CoCuTi (No. 107), 5 GPa by DFT-PBEsol → D(E) averaged from about 0.2 eV below to about 0.2 eV above EF 0.763 states/eV per atom, mean carrier speed at the Fermi energy 2.102 10⁵ m/s, spin polarization near the Fermi level -6.12 %, largest single-site spin moment (m_max) 0.368 μB
AgRh7 (No. 225), biaxially strained by -2.4% in the (001) plane by DFT-HSE06 → D(E) averaged from about 0.2 eV below to about 0.2 eV above EF 0.861 states/eV per atom, strain-induced change in total energy 18.98 meV/atom, half-trace of the in-plane stress tensor (compression negative) -9.728 GPa
B1 InSb by DFT-PBEsol → D(E) averaged from about 0.2 eV below to about 0.2 eV above EF 0.614 states/eV per atom, mean carrier speed at the Fermi energy 10.24 10⁵ m/s
CuV2 (No. 69), biaxially strained by +1.6% in the (001) plane by SG4 → D(E) averaged from about 0.2 eV below to about 0.2 eV above EF 0.867 states/eV per atom, mean carrier speed at the Fermi energy 3.215 10⁵ m/s, strain-induced change in total energy 4.903 meV/atom, half-trace of the in-plane stress tensor (compression negative) 3.911 GPa
rock-salt NTh by DFT-PBEsol → D(E) averaged from about 0.2 eV below to about 0.2 eV above EF 0.472 states/eV per atom, mean carrier speed at the Fermi energy 7.289 10⁵ m/s, isotropic shear modulus μ (Hill approximation) 91.67 GPa, Young's modulus (Voigt–Reuss–Hill average) 237.4 GPa, single-crystal elastic constant C11 364.7 GPa, single-crystal elastic constant C12 106.8 GPa
CoGeNi3Si3 (No. 146) by DFT-PBEsol → D(E) averaged from about 0.2 eV below to about 0.2 eV above EF 0.363 states/eV per atom, isotropic shear modulus μ (Hill approximation) 69.58 GPa, Young's modulus (Voigt–Reuss–Hill average) 187.0 GPa, single-crystal elastic constant C11 298.3 GPa, single-crystal elastic constant C12 154.8 GPa, single-crystal elastic constant C13 148.6 GPa
AuSbTe2 (Amm2) by DFT-HSE06 → D(E) averaged from about 0.2 eV below to about 0.2 eV above EF 0.334 states/eV per atom, mean carrier speed at the Fermi energy 9.446 10⁵ m/s
CdHg2MgTe4 (No. 99) by DFT (LDA) → D(E) averaged from about 0.2 eV below to about 0.2 eV above EF 0.503 states/eV per atom
CGaTi3 (No. 221), (001) biaxial strain, ε∥ = +3%, ε⊥ = 0 by DFT-HSE06 → D(E) averaged from about 0.2 eV below to about 0.2 eV above EF 0.490 states/eV per atom, strain-induced change in total energy 31.96 meV/atom, half-trace of the in-plane stress tensor (compression negative) 11.18 GPa
Y2CoPdC (P4/mmm), +2% biaxial strain in the (001) plane, other dimensions held by DFT-HSE06 → D(E) averaged from about 0.2 eV below to about 0.2 eV above EF 0.339 states/eV per atom
Ag2CaLi2P2 (No. 166), biaxially strained by -2.4% in the (10-10) plane by DFT-PBEsol → D(E) averaged from about 0.2 eV below to about 0.2 eV above EF 0.125 states/eV per atom, strain-induced change in total energy 7.549 meV/atom, half-trace of the in-plane stress tensor (compression negative) -2.962 GPa
Ca3TaO6 (C2/m), +4.5% biaxial strain in the (100) plane by MS-PBEl → D(E) averaged from about 0.2 eV below to about 0.2 eV above EF 0.851 states/eV per atom
CoGeRh2 (No. 139) by DFT-HSE06 → D(E) averaged from about 0.2 eV below to about 0.2 eV above EF 0.256 states/eV per atom, spin polarization near the Fermi level 8.70 %, largest single-site spin moment (m_max) 2.236 μB
Hf2Nb3N4 (P-3m1) by WC → D(E) averaged from about 0.2 eV below to about 0.2 eV above EF 0.333 states/eV per atom
Co2NiPdPt2 (No. 99), biaxially strained by +1.5% in the (001) plane by AM05 → D(E) averaged from about 0.2 eV below to about 0.2 eV above EF 1.138 states/eV per atom, spin polarization near the Fermi level -65.82 %, largest single-site spin moment (m_max) 2.023 μB
TiCuAl (Imma) by DFT (LDA) → D(E) averaged from about 0.2 eV below to about 0.2 eV above EF 1.064 states/eV per atom, spin polarization near the Fermi level -13.01 %, largest single-site spin moment (m_max) 0.479 μB